DFT results

| formula | symmetry | case | functional | remark | work function Φ [eV] |
|---|---|---|---|---|---|
| TiIrO$_{4}$ (110) | I4$_{1}$md | 6.9 Å thin film | r2SCAN+rVV10 | - | 6.59 |
| Sc$_{2}$CoGa | - | (110) slab, thickness ≈ 9 Å, Al substituted for the outermost Ga | DFT-r2SCAN | - | 3.66 |
| Ti$_{3}$Ru$_{2}$Sn$_{3}$ (10-10) | P-62m | 6.3 Å thin film | TM | - | 4.30 |
| Au5Zn2Al2 | C2/m | (010) surface, 8.7 Å film | DFT-r2SCAN | - | 4.75 |
| Hf$_{6}$Sb$_{2}$As (10-10) | P-62m | 12.9 Å thin film | vdW-DF | - | 3.60 |
| HfTiPt2Se8 | - | Al substituting for Pt (site 1 of 2) in a sheet, 1 in 4 | AM05 | - | 5.48 |
| HfNb2Sn | P21/m | (100) surface, 8.5 Å film | r2SCAN+SOC | - | 3.85 |
| AuAg (110) | Pmma | 12.2 Å thin film | DFT-HSE06 | - | 4.53 |
| CoCr$_{2}$Te$_{4}$ (001) | C2/m | 11.6 Å thin film | HSE12 | - | 5.08 |
| cobalt monoselenide (CoSe) | - | As$_\text{Se}$ in a sheet, on 1 of 18 sublattice sites | SOGGA | - | 4.35 |
| VPdTe$_{4}$ | - | two-dimensional structure | DFT-PBEsol | doubtful | 4.49 |
| Pd3In2Sb | Cmcm | (100) surface, 12.2 Å film | r2SCAN+SOC | - | 4.35 |
| Nb2Se | P4/nmm | sheet, 1 layer | DFT-r2SCAN | - | 3.99 |
| MgNbPt$_{2}$ (110) | P4/mmm | 8.1 Å thin film | DFT-PBEsol | - | 4.53 |
| Y$_{2}$Pt$_{2}$Sn (100) | P4/mbm | 3.8 Å thin film | HISS+SOC | - | 3.38 |
| Zr$_{6}$VGa$_{2}$ (10-10) | P-62m | 19.6 Å thin film | DFT-HSE06 | - | 3.57 |
| YbFe$_{2}$ (10-10) | P6$_{3}$/mmc | 8.6 Å thin film | DFT-PBEsol | - | 2.98 |
| CaY$_{2}$Te$_{3}$ (11-20) | P-3m1 | 4.4 Å thin film | DFT-PBEsol | - | 3.03 |
| NbV$_{2}$Ga$_{2}$ (001) | C2/m | 14.5 Å thin film | HSE03 | doubtful: the cells may be in different spin or electronic states, so their differences needn't come from the stated change | 3.29 |
| PtSbTe (001) | P2$_{1}$3 | 9.8 Å thin film | DFT-r2SCAN | - | 4.61 |
| Ba2ZnAl | R3m | (11-20) surface, 6.7 Å film | r2SCAN+SOC | - | 2.61 |
| NiCu$_{5}$Al$_{6}$ (010) | Cmmm | 18.5 Å thin film | r2SCAN+rVV10 | doubtful: the k-mesh, or the interpolation on it, may be too coarse | 4.72 |
| Sc$_{3}$Se$_{2}$S$_{2}$ (110) | C2/m | 7.0 Å thin film | DFT-PBEsol | - | 4.11 |
| TaCoNiAl (110) | F-43m | 4.2 Å thin film | DFT-r2SCAN | - | 4.67 |